Calculated properties

Crystal; Space group; Case; Method; Remark; Result
isolated Ir adatom at an W-alloyed B-type step edge on Ir(111) (W in alternate edge sites); -; -; transition-state theory on RPBE with r2SCAN+rVV10's prefactor; "the same calculation in r2SCAN+rVV10 missed its lab check on barriers; the added element's arrangement is assumed"; "k_hop,down per path (T = 25 °C) 5.7e+06 s⁻¹; k_hop,down per path (T = 100 °C) 7.2e+07 s⁻¹; k_hop,down per path (T = 250 °C) 1.3e+09 s⁻¹; k_hop,down per path (T = 400 °C) 6.4e+09 s⁻¹"
near-interfacial V_O defect containing 2 added F atoms, a-SiO2 on a-InGaZnO4; -; 1.3 Å into the a-InGaZnO4 from interface 1; DFT-r2SCAN; "one site in one model; shallow levels aren't counted"; thermodynamically stable charge state for all Fermi levels in the gap of amorphous InGaZnO4 0.00 e
a-HfO2 (6.7 OH/nm²); -; "reaction [C11H19O2]* + HfCp(NMe2)3 → NMe2* + [C11H19O2]Hf(C5H5)(NMe2)2* (HfCp(NMe2)3 = (cyclopentadienyl)tris(dimethylamido)hafnium) at a full inhibitor layer of 2,2,6,6-tetramethyl-3,5-heptanedione (enol) (bound by Hthd + OH* → C11H19O2* + H2O; 1.7 per nm²), surface cell area 1.19 nm², p = 10 Pa"; transition-state theory on r2SCAN+rVV10; "not checked against measurements; from a constrained structure, not a true saddle; one patch of a glass that a learned potential made; the final products' energy is unknown; with estimated vibrations"; "log10 of net reaction events per site per second at 150 °C, disregarding competing reactions -52.5; log10 of net reaction events per site per second at 250 °C, disregarding competing reactions -43.9; log10 of net reaction events per site per second at 350 °C, disregarding competing reactions -38.0"
H_i near the m-HfO2(001)/a-SiO2 interface; -; 3.2 Å from interface 2 in a-SiO2, bonded to 1 O for q = +1 and to 1 Si for q = -1; DFT-r2SCAN; "one site in one model; one charge is only metastable; its depth differs with its charge; the same calculation in HSE06 missed its lab check"; trap level Et(+1/0) above EV of monoclinic HfO2 5.11 eV
reaction [RuCl2(CO)3]2(g) + 8 SiHCl3(g) → Ru2Si3(s) + 5 SiCl4(g) + 6 CO(g) + 8 HCl(g); -; -; ωB97M(2) with measured sublimation enthalpies and rev-vdW-DF2's formation energy of the solid; the same calculation in ωB97M-V missed its lab check; reaction enthalpy at 298 K 4.88 eV
gas-phase reaction MoOCl4 + SiH4 → Mo(O)HCl3 + SiH3Cl; -; -; transition-state theory on r2SCAN-D4//PBE0-D3(BJ); not checked against measurements; "log10 of the rate per molecule in s⁻¹ at a co-reactant partial pressure of 100 Pa and 200 °C -6.0; log10 of the rate per molecule in s⁻¹ at a co-reactant partial pressure of 100 Pa and 300 °C -4.4; log10 of the rate per molecule in s⁻¹ at a co-reactant partial pressure of 100 Pa and 400 °C -3.3"
gaseous V(OH)2; -; name: dihydroxovanadium; ωB97X-D3(BJ); -; "Hirshfeld charge q(V) 0.43 e; Hirshfeld charge per hydroxo ligand -0.22 e; Hirshfeld spin population on the V atom 2.99; Hirshfeld spin density on each hydroxide ligand 0.01"
hexagonal tantalum nitride; P-6m2, No. 187; diffusion of interstitial hydrogen, highest saddle point for 3D diffusion, H coordinated by 1 N, host N displaced from lattice sites; DFT-r2SCAN; rough, from a coarse k-mesh; trace of the relaxation volume tensor 3.9 Å^3
reaction H2O + GeH2(GeH3)2 → GeH4 + GeH2(OH)(GeH3) in aqueous solution; -; 1 mol dm⁻³ in pure water, undissociated forms, no explicit solvent; DLPNO-CCSD(T)/CBS//B3LYP-D4 plus ωB97M-V/SMD solvation; checked against only a few measurements; Gibbs free energy of reaction at 25 °C 15.0 kJ/mol
CH on the mixed cobalt/silicon-terminated CoSi (100) surface; -; -; rev-vdW-DF2; -; "q_Bader(ads) -1.59 e; work-function difference between the surface with and without the adsorbate, one adsorbate per 1.17 nm² -0.10 eV; highest adsorbate normal-mode frequency (harmonic approximation) 3039 cm^-1"
heterostructure of SiO2 on 4H-SiC with (11-20) substrate orientation; -; "O atom (bonded to 2 Si at 1.63 to 1.64 Å with an angle of 125°; 2.8 Å from the defect's centre; 0.6 Å into the amorphous SiO2 from the interface) at a C dangling bond (backed by three Si) with added F (charge 0; 0.2 Å into the 4H-SiC from the interface) in a stack"; HSE06 ΔSCF; "atoms' shifts narrowly missed their lab check; one small model of the interface"; ΔBE(O 1s) vs. the interior mean of defect-free amorphous SiO2 -0.98 eV
orthorhombic LaPd2Ga; Pnma, No. 62; r2SCAN-relaxed structure, c < b < a; DFT-PBEsol; -; ⟨vF⟩ 3.63 ×10⁵ m/s